We ran DFT-PBEsol on the (11-20) face of hexagonal SnSiC2 in P63mc (8.4 Å slab) and found that its ionization energy is 4.76 eV.